DFT results

compound, symmetry, system, theory, remark, result, measured
tetragonal HfZnN₂, "I4₁/amd, No. 141", -, PET-MAD-S 1.6 (machine-learned potential), without LO-TO splitting, highest Γ-point phonon frequency 570 1/cm, -
NaLu2NbO6, P21/c, -, DFT-PBEsol, -, volume per atom 12.3 Å³/atom, -
trigonal ZrWSTe₃, "P3m1, No. 156", -, rVV10, doubtful, N(E) within ~0.2 eV of E_F 0.405 states/eV per atom, -
tetragonal NpAsSe, "P4/nmm, No. 129", -, WC, -, calculated band gap 0.00 eV, -
tetragonal Cu₅MgBaP₂, "P4/mmm, No. 123", -, DFT-PBEsol, doubtful, N(E) within ~0.2 eV of E_F 0.253 states/eV per atom, -
Sc4PdPt2Ga, R-3m, -1.5% uniaxial strain along [0001], DFT-HSE06, -, N(E) within ~0.2 eV of E_F 0.463 states/eV per atom; energy relative to the unstrained structure 1.990 meV atom⁻¹; uniaxial stress σ (positive in tension) -2.436 GPa, -
YLuLa2O6, P-3m1, -, DFT-PBEsol, -, bulk elastic modulus 109 GPa, -
hcp Cu, P63/mmc, -, DFT (LDA), -, second-order elastic constant C13 123.6 GPa; second-order elastic constant C33 357.8 GPa; second-order elastic constant C44 58.38 GPa; Poisson's ratio (Voigt–Reuss–Hill average) 0.345; longitudinal wave speed c_L in a polycrystal 5.457 km s⁻¹; shear sound speed (polycrystalline) 2.655 km s⁻¹, "Cu (A1 (fcc), Fm-3m): Poisson's ratio = 0.343; Cu (Fm-3m): longitudinal speed of sound = 5.01 km/s (approximate); Cu (fcc, Fm-3m): transverse speed of sound = 2325 m/s"